DD-PBE0 on HSE06 geometries run on sinoite (disilicon dinitride oxide), O_N defect, charge 0, spin 1/2, about C1 symmetry, nucleus: N with 3 Si at 1.73 to 1.74 Å, 2.67 Å from the atom with the most spin (remark: this charge is never the stable one) finished: isotropic ¹⁴N hyperfine coupling a = 8.61 MHz, axial ¹⁴N hyperfine coupling b (A∥ = a + 2b) = 2.54 MHz, quadrupole coupling eQVzz/h of ¹⁴N = -2.01 MHz, net spin on the atom (in its Voronoi cell) = 0.057 electrons
DD-PBE0 on HSE06 geometries run on beta-trisilicon tetranitride, Ge_Si defect, charge -1, spin 1/2, about Cs symmetry, nucleus: N with 2 Si at 1.70 Å and 1 Ge at 1.88 Å, 1.88 Å from the atom with the most spin (remark: this charge is never the stable one) finished: isotropic ¹⁴N hyperfine coupling a = 20.4 MHz, axial ¹⁴N hyperfine coupling b (A∥ = a + 2b) = 1.37 MHz, quadrupole coupling eQVzz/h of ¹⁴N = -2.51 MHz, net spin on the atom (in its Voronoi cell) = 0.033 electrons
PBEsol on HSE06 geometries run on wurtzite AlN [P63mc], vacancy of N, charge -2, spin 1/2, about Cs symmetry, nucleus: N with 4 Al at 1.85 to 2.04 Å, 2.04 Å from the atom with the most spin finished: isotropic ¹⁴N hyperfine coupling a = 6.20 MHz, axial ¹⁴N hyperfine coupling b (A∥ = a + 2b) = 0.41 MHz, quadrupole coupling eQVzz/h of ¹⁴N = 0.36 MHz, net spin on the atom (in its Voronoi cell) = 0.025 electrons
PBEsol on HSE06 geometries run on wurtzite gallium mononitride, Coᵢ defect, charge +1, spin 1, about C3v symmetry, nucleus: N with 4 Ga at 1.94 to 2.06 Å and 1 Co at 2.13 Å, 2.13 Å from the atom with the most spin, mean of 3 alike finished: isotropic ¹⁴N hyperfine coupling a = 6.90 MHz, axial ¹⁴N hyperfine coupling b (A∥ = a + 2b) = 1.15 MHz, quadrupole coupling eQVzz/h of ¹⁴N = 0.78 MHz, net spin on the atom (in its Voronoi cell) = 0.028 electrons
DD-PBE0 on HSE06 geometries run on alpha-quartz SiO2 [P3221], N on O's site next to interstitial Cu, charge +2, spin 1, about C1 symmetry, nucleus: N with 2 Si at 1.76 to 1.77 Å and 1 Cu at 1.85 Å, part of the defect and with the most spin finished: isotropic ¹⁴N hyperfine coupling a = 24.7 MHz, axial ¹⁴N hyperfine coupling b (A∥ = a + 2b) = 19.5 MHz, quadrupole coupling eQVzz/h of ¹⁴N = 5.06 MHz, net spin on the atom (in its Voronoi cell) = 0.942 electrons
PBEsol on HSE06 geometries run on c-boron nitride, C_B defect, charge 0, spin 1/2, about C3v symmetry, nucleus: N with 1 C at 1.46 Å and 3 B at 1.56 to 1.60 Å, 1.46 Å from the atom with the most spin, mean of 3 alike (remark: this charge is never the stable one) finished: isotropic ¹⁴N hyperfine coupling a = -1.51 MHz, axial ¹⁴N hyperfine coupling b (A∥ = a + 2b) = 0.75 MHz, quadrupole coupling eQVzz/h of ¹⁴N = 2.26 MHz, net spin on the atom (in its Voronoi cell) = 0.011 electrons